Calculated properties

Zr2As2TeSe (Imm2); r²SCAN; shear modulus μ 63.4 GPa; Young's modulus 155 GPa; lateral contraction ratio ν 0.22; theoretical density 6.82 g/cm³; incompressibility K 91.9 GPa; universal elastic anisotropy index 0.36
tetragonal Ba8 Co1 O32 Si8 Ti3 (P4, No. 75); r2SCAN+U; shear modulus μ 40.9 GPa; Young's modulus 107 GPa; lateral contraction ratio ν 0.30; theoretical density 4.44 g/cm³; incompressibility K 82.4 GPa; universal elastic anisotropy index 1.1
tetragonal Ag2 Au1 Sc3 (P4/mmm, No. 123); r²SCAN; shear modulus μ 37.5 GPa; Young's modulus 99.6 GPa; lateral contraction ratio ν 0.33; theoretical density 7.68 g/cm³; incompressibility K 97.3 GPa; universal elastic anisotropy index 0.69
Gd2Hf2O7 (Fd-3m); r²SCAN; shear modulus μ 101 GPa; Young's modulus 257 GPa; lateral contraction ratio ν 0.27; theoretical density 8.90 g/cm³; incompressibility K 182 GPa; universal elastic anisotropy index 0.01
orthorhombic Ir1 Pd1 Rh1 S4 (Imma, No. 74); r²SCAN; shear modulus μ 21.6 GPa; Young's modulus 61.4 GPa; lateral contraction ratio ν 0.42; theoretical density 7.20 g/cm³; incompressibility K 126 GPa; universal elastic anisotropy index 2.7
orthorhombic Ba2TmCu3O7 (thulium barium copper oxide) (Pmmm, No. 47); r²SCAN; shear modulus μ 66.0 GPa; Young's modulus 169 GPa; lateral contraction ratio ν 0.28; theoretical density 7.29 g/cm³; incompressibility K 120 GPa; universal elastic anisotropy index 0.59
orthorhombic Cu1 La1 Rh1 (Imma, No. 74); r²SCAN; shear modulus μ 25.5 GPa; Young's modulus 71.0 GPa; lateral contraction ratio ν 0.39; theoretical density 9.23 g/cm³; incompressibility K 108 GPa; universal elastic anisotropy index 3.1
hexagonal As2 Hf6 Pd1 (P-62m, No. 189); r²SCAN; shear modulus μ 78.6 GPa; Young's modulus 199 GPa; lateral contraction ratio ν 0.27; theoretical density 12.6 g/cm³; incompressibility K 143 GPa; universal elastic anisotropy index 0.15
SnVO4 (I41md); r2SCAN+U; shear modulus μ 103 GPa; Young's modulus 266 GPa; lateral contraction ratio ν 0.30; theoretical density 5.90 g/cm³; incompressibility K 214 GPa; universal elastic anisotropy index 1.4
Ba2Gd(BO3)2Cl (P21/m); r²SCAN; shear modulus μ 30.2 GPa; Young's modulus 79.7 GPa; lateral contraction ratio ν 0.32; theoretical density 4.96 g/cm³; incompressibility K 69.6 GPa; universal elastic anisotropy index 1.9
Cu3V(PO4)4 (Pm); r²SCAN; shear modulus μ 44.5 GPa; Young's modulus 107 GPa; lateral contraction ratio ν 0.20; theoretical density 3.87 g/cm³; incompressibility K 58.1 GPa; universal elastic anisotropy index 1.6
monoclinic Cu2 Mg11 O13 (C2/m, No. 12); r²SCAN; shear modulus μ 116 GPa; Young's modulus 282 GPa; lateral contraction ratio ν 0.21; theoretical density 4.11 g/cm³; incompressibility K 158 GPa; universal elastic anisotropy index 0.34
YNbPt2Sn2 (Pmn21); r²SCAN; shear modulus μ 61.4 GPa; Young's modulus 159 GPa; lateral contraction ratio ν 0.30; theoretical density 10.2 g/cm³; incompressibility K 131 GPa; universal elastic anisotropy index 0.03
tetragonal Fe1 Ir1 Rh1 V1 (I-4m2, No. 119); r²SCAN; shear modulus μ 123 GPa; Young's modulus 315 GPa; lateral contraction ratio ν 0.28; theoretical density 12.5 g/cm³; incompressibility K 241 GPa; universal elastic anisotropy index 0.80
monoclinic Al3 Ga1 Pd2 Sc2 (Cm, No. 8); r²SCAN; shear modulus μ 58.0 GPa; Young's modulus 149 GPa; lateral contraction ratio ν 0.28; theoretical density 5.50 g/cm³; incompressibility K 114 GPa; universal elastic anisotropy index 0.60
cubic Mo6 Si1 Zn1 (Pm-3, No. 200); r²SCAN; shear modulus μ 133 GPa; Young's modulus 339 GPa; lateral contraction ratio ν 0.28; theoretical density 9.42 g/cm³; incompressibility K 252 GPa; universal elastic anisotropy index 0.18